DFT results

When orthorhombic Ba-Zn-Cd compound Ba5ZnCd5 (Amm2, no. 38) (-1% isotropic strain within the (001) plane) is calculated with HSE06, the mean density of states in a window of roughly ±0.4 eV centred on E_F is 0.790 states/eV per atom, the ΔE vs. the undeformed cell is 0.783 meV per atom and the average in-plane stress (tensile positive) is -0.352 GPa.
We ran OFR2 on trigonal zirconium tantalum carbide Zr3TaC2 (P-3m1, no. 164) and found that its mean density of states in a window of roughly ±0.4 eV centred on E_F is 0.745 states/eV per atom.
When monoclinic Au-Sn compound Au8Sn3 (C2/m, no. 12) is calculated with r²SCAN, the mean density of states in a window of roughly ±0.4 eV centred on E_F is 0.307 states/eV per atom.
When Sr2PtAuGa12 (I4/mmm) (+1% biaxial strain in the (100) plane) is calculated with PBEsol, the mean density of states in a window of roughly ±0.4 eV centred on E_F is 0.283 states/eV per atom, the ΔE vs. the undeformed cell is 1.295 meV per atom and the average in-plane stress (tensile positive) is 1.098 GPa.
When monoclinic nickel gallium sulfide Ni2GaS3 (Cm, no. 8) (Cm ordered phase) is calculated with PBEsol, the mean density of states in a window of roughly ±0.4 eV centred on E_F is 0.493 states/eV per atom and the energy relative to the ordered Cc structure is -32.60 meV per atom.
We ran PBEsol on TaCr2Mo8 (C2/m) (on the lattice of TaW2Mo8) and found that its mean density of states in a window of roughly ±0.4 eV centred on E_F is 0.694 states/eV per atom.
When hexagonal molybdenum gallium carbide Mo3GaC2 (P6_3/mmc, no. 194) (same cell size and shape as Cr3GaC2) is calculated with PBEsol, the mean density of states in a window of roughly ±0.4 eV centred on E_F is 0.575 states/eV per atom, the Hill-averaged shear modulus G_H is 190.2 GPa, the VRH Young's modulus is 510.5 GPa, the C11 is 717.9 GPa, the C12 is 402.6 GPa and the C13 is 478.4 GPa.
When In2BiSe (Imma) is calculated with r²SCAN, the mean density of states in a window of roughly ±0.4 eV centred on E_F is 0.401 states/eV per atom, the Hill-averaged shear modulus G_H is 19.10 GPa, the VRH Young's modulus is 51.00 GPa, the max. Γ phonon freq. (computed cell) is 135.9 cm⁻¹, the ν_H is 0.335 and the longitudinal acoustic velocity (polycrystalline average) is 3.164 km s⁻¹.
We ran r²SCAN on orthorhombic Ca-Ag-Al-Ga compound CaAg5AlGa (Cmcm, no. 63) (same cell size and shape as CaPd5AlGa) and found that its mean density of states in a window of roughly ±0.4 eV centred on E_F is 0.292 states/eV per atom.
When cubic Nb-Mn-Ga compound NbMn2Ga (Fm-3m, no. 225) (FM ordering) is calculated with AM05, the mean density of states in a window of roughly ±0.4 eV centred on E_F is 0.791 states/eV per atom, the spin polarisation in the vicinity of the Fermi level is -71.27 % and the maximum atom-resolved spin moment is 1.149 μB.
When cubic zirconium iridium germanide Zr4Ir7Ge6 (Im-3m, no. 229) (same cell size and shape as Zr4Co7Ge6) is calculated with WC, the mean density of states in a window of roughly ±0.4 eV centred on E_F is 0.243 states/eV per atom.
When monoclinic palladium platinum silicide Pd3Pt3Si8 (P2/m, no. 10) is calculated with r²SCAN+rVV10, the mean density of states in a window of roughly ±0.4 eV centred on E_F is 0.314 states/eV per atom.